Calculated properties

When Hf5Ti3C8 (C2/m) is calculated with r²SCAN, the mean Ti–neighbor distance (6 nearest neighbors) is 2.296 angstrom and the mean Hf–neighbor distance (6 nearest neighbors) is 2.322 angstrom.